Q: What does optB88-vdW give for K2Mn(SO4)2·2H2O (space group P-1)?
A: The cell length a is 6.506 Å, the lattice parameter b is 7.273 Å, the cell length c is 10.727 Å, the lattice angle α is 72.68 degrees, the lattice parameter β is 74.30 degrees and the γ is 70.33 degrees.

Q: What does GGA-PBE give for sillenite-type Bi12SiO20?
A: The C33 is 104 GPa, the C44 is 18.5 GPa and the C66 is 18.5 GPa.
When Bi12SiO20 (I23) is measured, the C44 is 25 GPa (cubic, single crystal).